Calculations on Mn₄Ti₆ZrHf (space group I4/mmm) (at 15 GPa) with r2SCAN yield a volume per atom of 14.0 Å3/atom.

Calculations on Sn₃CdSe₄ (space group R3̄m) (R3m order with 25% unlike pairs) with PBEsol yield an E_f of -0.45 eV per atom.

Calculations on YGa (space group Cmcm) with HSE06 yield a density of states within about 0.2 eV of the Fermi energy of 0.590 states/eV per atom, an average Fermi velocity of 3.126 10⁵ m/s, a polycrystalline shear modulus in the Voigt-Reuss-Hill approximation of 50.79 GPa, an E_Hill of 122.7 GPa, a ν_VRH of 0.208 and a longitudinal acoustic velocity (polycrystalline average) of 5.022 km/s.

With r2SCAN, we obtain for Al₅N₂As₃ (space group R3m) an E_f of -0.60 eV per atom.

Calculations on Ag₄PdCa₅ (space group P4/mmm) with HSE06 yield a volume per atom of 25.5 Å3/atom.

Calculations on AlV₂TiC₂ (space group P6₃/mmc) with MACE-MPA-0 (machine-learned potential) yield a lowest q = 0 optical phonon frequency ν_opt (minus sign if imaginary) of 82.81 cm⁻¹.

Calculations on Hf₄Si₅Ge₃ (space group Cm) with PBEsol yield a K0 of 132 GPa.

Calculations on Mg₃Zn₄Se₃Te₄ (space group R3m) with PET-MAD-S 1.6 (machine-learned potential) (remark: without LO-TO splitting) yield a maximum zone-center phonon frequency (no LO-TO splitting) of 331 cm⁻¹.

With rev-vdW-DF2, we obtain for Cd₄GeSiO₈ (space group P2/m) (+2.4% biaxial strain in the (010) plane, other dimensions held) a calculated band gap Eg of 0.31 eV.

With r2SCAN-L, we obtain for Ru₄AgCo₂ (space group Imm2) (remark: doubtful: it includes the strain energy of another functional's geometry) an E_f of 0.31 eV per atom.

Calculations on Si₃C₂Ge (space group Cm) (+0.75% biaxial strain in the (001) plane) with SevenNet-l3i5 (machine-learned potential) yield a volume per atom of 13.7 Å3/atom.

Calculations on InBiOS₂ (space group P4/nmm) with r2SCAN+D3(BJ) yield a volume per atom of 19.7 Å3/atom.

With MN15-L, we obtain for elemental nitrogen (space group P6₃/mmc) an effective mass of electrons of 1.78 m_e.

With PET-MAD-S 1.6 (machine-learned potential), we obtain for CsTcI6 (space group R-3m) a C11 of 21.38 GPa, a C12 of 11.21 GPa, a C13 of 7.19 GPa, a C33 of 22.52 GPa and a C44 of -2.67 GPa.

With HSE06, we obtain for Hf₃Mg₅ (space group I4/mmm) a calculated band gap Eg of 0.00 eV.

With PBEsol, we obtain for Al₆N₂P₃As (space group P3m1) (+2% biaxial strain in the (0001) plane) a volume per atom of 17.7 Å3/atom.

Calculations on manganese(III) iodide (space group P6₃/mcm) (spins 90° spiral) with rev-vdW-DF2 yield a nearest-neighbor distance averaged over all atoms of 2.760 Å.

Calculations on Pb2SrCaS4 (space group P2/m) with PET-MAD-S 1.6 (machine-learned potential) yield a K0 of 55 GPa.

With PBEsol, we obtain for Al3In2P2Sb3 (space group Cm) (on the lattice of Al3In2As2Sb3) an effective mass of electrons of 0.06 m_e.

With PBEsol, we obtain for Nb₂TiHfSi₈ (space group P2) a density of states within about 0.4 eV of the Fermi energy of 0.274 states/eV per atom.

With N12-SX, we obtain for phenanthrene (C₁₄H₁₀) (at 1 GPa) a calculated minimum direct band gap of 3.535 eV.

With SG4, we obtain for Al₂Ge₂TeSe (space group P2/m) an effective mass of electrons of 0.31 m_e.

With MS-PBEl, we obtain for hafnium monosulfide (space group P6₃/mmc) a density of states within about 0.2 eV of the Fermi energy of 0.279 states/eV per atom and an average Fermi velocity of 5.302 10⁵ m/s.

With HSE06, we obtain for Pb4GeSTe4 (space group I4mm) a calculated minimum direct band gap of 0.693 eV.